zinc-blende CdS (F-43m), interstitial Fe, with the pure elements as reservoirs
functional: HSE06
remark: a lower state may be missing; a hybrid suits this metal reservoir poorly; not checked against measurements
defect formation energy with E_F halfway between the VBM and CBM: 0.05 eV
lowest-formation-energy charge state at midgap: 2 e
ΔE_f(q = +2) with the Fermi energy at the VBM: -2.06 eV
ΔE_f(q = +1) with the Fermi energy at the VBM: -0.27 eV

the gas-phase dissociative electron attachment e⁻ + GeCl3(hfac) → GeCl3 + hfac⁻, hfac: hexafluoroacetylacetonato
functional: PBE0-D3(BJ)//ωB97X-D3(BJ)
remark: not checked against measurements
thermodynamic threshold (T = 0 K): -1.19 eV

SiH2I2 + TiCl4 → SiHClI2 + TiHCl3 (gas-phase ligand exchange)
functional: r2SCAN-D4//ωB97X-D3(BJ)
remark: not checked against measurements
reaction enthalpy ΔH_r (298 K): 97.0 kJ/mol

diamond (Fd-3m) with 0.781% of the C atoms replaced by B (1.4×10²¹ cm⁻³), periodic array of neutral dopants, at the undoped r2SCAN lattice, no spin-orbit coupling
functional: r²SCAN
remark: the same calculation in HSE06 missed its lab check
rigid-band optical mass of the undoped host at the same hole density: 0.495 m₀
unscreened free-carrier plasma energy from rigid emptying of the undoped host's valence bands to the same hole concentration: 1.96 eV

Au interstitial in a-HfO2, charge +1, Fermi level at mid-gap, mean over cells' lowest sites
functional: HSE06 on r2SCAN geometries
remark: not checked against measurements; a learned potential made the glass
E_sol (ref. free Au atom): -0.84 eV

non-crystalline Ga-Zn oxide of metal composition Ga:Zn = 1:1, Ga atom (bonded to 4 O; 2.82 Å from the defect) at interstitial H (charge -1; as H on metal; nearest metals Zn at 1.7 Å, Ga at 1.8 Å, Zn at 2.6 Å, Ga at 2.7 Å and Zn at 2.7 Å)
functional: LAK on r2SCAN geometries
remark: such values missed their lab check; a learned potential made the glass; usually not the lowest form at this charge
⁷¹Ga quadrupole coupling C_Q (eQV_zz/h): -22.4 MHz

reaction Mo((CH3)3CN)2(N(CH3)2)2* → Mo((CH3)3CN)2(N(CH3)2)* + N(CH3)2* on Si-terminated Mo3Si(110)
functional: harmonic transition-state theory on rev-vdW-DF2
remark: this method missed its lab check on barriers; the barrier may be far too high, as the path may not begin at the reactant's lowest pose
log10 k_fwd (s⁻¹) at 200 °C: 4.1
log10 k_fwd (s⁻¹) at 300 °C: 5.7
log10 k_fwd (s⁻¹) at 400 °C: 6.9

clean Ru(0001), band of the C-H stretch of CH3 bonded to N (the 2nd highest in wavenumber of 7 such; 2 modes per cell) at the reacting site after the step Ta(NMe2)5 → Ta(NMe2)4* + NMe2*, 1.0 nm² cell
functional: rev-vdW-DF2
remark: not checked against measurements; the product may have lower forms
infrared intensity per cell for polarization perpendicular to the surface: 4.7 km/mol